Calculated properties

Formula & Space group & System & Functional & Remark & Result \\
\hline
tetragonal Fe$_{7}$Mn & No. 139 & - & PBEsol+DMFT & - & theoretical band-gap energy 0.00 eV \\
Y2CuAgSe4 & C2/m & C2/m order with 0% unlike pairs & optB88-vdW & doubtful: it includes the strain energy of another functional's geometry & ΔE relative to the Pm configuration 5.242 meV per atom \\